{"compound": "Ba2CaB2Se4S2", "space_group": "P-1", "method": "r²SCAN", "formation energy from the elements [eV per atom]": -1.5}